First-principles data

α-cristobalite SiO<sub>2</sub>(101) with a single-silanol surface concentration of 4.9 × 10¹⁴ cm⁻², reaction O-H* + BEt3 → O-BEt2* + C2H6 (first ligand exchange), 1.63 nm² surface cell
functional: HSE06-D3(BJ)//r2SCAN+rVV10
remark: r2SCAN+rVV10 missed its lab check on barriers
activation barrier (from the adsorbed state): 0.96 eV
transition-state energy (relative to the separated reactants): 0.41 eV
reverse barrier (from the adsorbed products): 2.33 eV
overall barrier (largest rise from any state to a later one, desorption included): 0.96 eV

Ge(001)-2x1:Cl, reaction Sn (second layer) + Ge (top layer) → Sn (top layer) + Ge (second layer) (direct exchange between the top two layers; the two bonded atoms swap places directly, with no adatom or vacancy to help), surface cell area 2.56 nm²
functional: rev-vdW-DF2//r2SCAN+rVV10
remark: not checked against measurements; a structure isn't fully relaxed
activation barrier: 1.48 eV
reverse barrier (largest rise from a minimum to a saddle): 1.72 eV